DFT results

r²SCAN predicts that Al₂MnNb₆ (P6̄2m) has a volume per atom of 17.0 Å3/atom. r²SCAN predicts that Al₃PtRh₂Zr₃ (P6̄2m) has a ρλ along the worst axis of 41.6 ×10⁻¹⁶ Ω m². r²SCAN predicts that GaAuSr₂ (P2₁/m) has a V_zz at the Ga nucleus of 3.49 ×10²¹ V/m², a η of the EFG at Ga of 0.18, a magnitude of e²qQ/h at the Ga site of 14.4 MHz and a highest-frequency Ga NQR line of 7.26 MHz. r2SCAN+rVV10 predicts that BiMg₂BaSb (P3m1) has a shear modulus of elasticity of 26.3 GPa, a tensile modulus of 64.5 GPa, a lateral contraction ratio ν of 0.22, a theoretical density of 5.21 g cm⁻³, a bulk modulus of elasticity of 38.9 GPa and a universal anisotropy factor A_U of 0.36.